Computed values

## HfSiO4 [I41/amd], Ni_Hf, charge 0, spin 1, about C1 symmetry, nucleus: Hf with 8 O at 2.08 to 2.29 Å, 3.28 Å from the atom with the most spin
HSE06 results
remark: hardly checked against measurements for such a metal; the isotropic part lacks core polarization
¹⁷⁷Hf isotropic hyperfine parameter a_iso: -1.49 MHz
¹⁷⁷Hf dipolar HFC A_dip (A∥ = A_iso + 2A_dip): 0.08 MHz

## ordered Hf0.5Zr0.5O2 [Pc], C_O–Y_Zr complex, polar orthorhombic phase, Hf and Zr in alternate (001) planes, charge 0, spin 1/2, on the O site with 2 Hf and 1 Zr at a mean 2.11 Å, about C1 symmetry, nucleus: Hf with 6 O at 2.05 to 2.24 Å and 1 C at 2.17 Å, 2.17 Å from the atom with the most spin
PBEsol on HSE06 geometries results
remark: this charge is never the stable one; the isotropic part lacks core polarization
¹⁷⁷Hf isotropic hyperfine parameter a_iso: -12.1 MHz
¹⁷⁷Hf dipolar HFC A_dip (A∥ = A_iso + 2A_dip): -0.46 MHz

## ferroelectric orthorhombic HfO2, Mg_Hf–Mg_Hf complex, charge -1, spin 1/2, about C1 symmetry, nucleus: Hf with 7 O at 2.06 to 2.28 Å, 4.14 Å from the atom with the most spin
DD-PBE0 on HSE06 geometries results
remark: this charge is never the stable one; the electron may be partly the host's own; the isotropic part lacks core polarization
¹⁷⁷Hf isotropic hyperfine parameter a_iso: 1.47 MHz
¹⁷⁷Hf dipolar HFC A_dip (A∥ = A_iso + 2A_dip): 0.46 MHz

## cubic Y2O3 [Ia-3], Al_Y–Hf_Y complex, charge 0, spin 1/2, on the Y site with 6 O at a mean 2.28 Å and the Y site with 6 O at a mean 2.28 Å, about C1 symmetry, nucleus: Hf with 6 O at 2.00 to 2.20 Å, part of the defect, 5.19 Å from the atom with the most spin
DD-PBE0 on HSE06 geometries results
remark: hardly checked against measurements for such a metal; the isotropic part lacks core polarization
¹⁷⁷Hf isotropic hyperfine parameter a_iso: 13.0 MHz
¹⁷⁷Hf dipolar HFC A_dip (A∥ = A_iso + 2A_dip): 0.19 MHz